Q: What does LAK give for Pt2MgGa in P4/mmm?
A: The density of electronic states g(E) within roughly 0.2 eV on either side of the Fermi level is 0.258 states/eV per atom.

Task: estimate the PBEsol result for NbRh2Pt in P4/mmm.
Answer: resistivity ρ at 300 K 15.9 micro-ohm cm

Task: estimate the LDA result for K2Na2OSe in P4mm (+1.6% biaxial strain in the (100) plane).
Answer: theoretical smallest direct gap 1.644 eV

Q: What does PBEsol give for Y3PdZn2 in P4/mmm?
A: The average volume per atom is 21.4 Å^3/atom.

Task: estimate the SevenNet-l3i5 (machine-learned potential) result for SnPb3Cl8 in Cm.
Answer: polycrystalline shear wave velocity 1.230 km s⁻¹ and θD from elastic constants 130.8 K

Q: What does r²SCAN give for AlHI in Immm (using the InHI cell parameters) (remark: doubtful: it relaxed to a cell whose proportions differ from the given one's by over 8%; without LO-TO splitting)?
A: The ω_max(Γ) is 4393 cm⁻¹.

Q: What does HISS give for TaW2MoSi8 in Cmmm?
A: The average volume per atom is 13.4 Å^3/atom.

Task: estimate the GFN1-xTB (tight binding) result for In3Al2P4N in R3m.
Answer: wavenumber of the lowest-lying optical phonon at the Brillouin zone centre (negative if imaginary) 33.71 cm⁻¹

Task: estimate the HSE12s result for GeSi2C2Sn in P3m1 (+1.8% shear strain between [1-100] and [11-20]).
Answer: density of electronic states g(E) within roughly 0.2 eV on either side of the Fermi level 0.097 states/eV per atom

Task: estimate the r²SCAN result for Lu2BiSbO6 in R3 (+1% isotropic strain within the (0001) plane) (remark: doubtful).
Answer: theoretical smallest direct gap 3.829 eV

Task: estimate the PBEsol result for In2Ga2AlSb5 in Imm2.
Answer: wavenumber of the lowest-lying optical phonon at the Brillouin zone centre (negative if imaginary) 34.44 cm⁻¹, mean κ_lat (T = 300 K) 9.799 W/m·K and orientation-averaged phonon thermal conductivity at 300 K for isotopically pure material 9.860 W/m·K

Q: What does r²SCAN give for tetragonal perovskite KNbO3 (ε = +2% along [001], all other strain components zero)?
A: The ⟨dNN⟩ is 2.090 Å, the shortest bond length from Nb to its first coordination sphere is 1.831 Å and the maximum first-shell bond length around niobium is 2.358 Å.

Task: estimate the HSE06 result for Cs2MoOBr5 in I4mm (-3% isotropic strain within the (001) plane).
Answer: highest spin magnetic moment among all atomic sites 0.478 Bohr magnetons, E(ε) − E(0) 2.936 meV per atom and average in-plane normal stress (+ tensile, − compressive) -0.467 GPa

Q: What does HSE06 give for HgZnCdSe3 in Cc ([010] axis strained uniaxially by -2%)?
A: The maximum first-shell bond length around zinc is 2.496 Å and the avg. transverse strain εT is 0.658 %.

Q: What does revTPSS give for Ga2Al4N5P in P3m1?
A: The average volume per atom is 12.1 Å^3/atom.

Task: estimate the MACE-MPA-0 (machine-learned potential) result for Cu3Ir4Si2 in P-3m1.
Answer: average volume per atom 12.9 Å^3/atom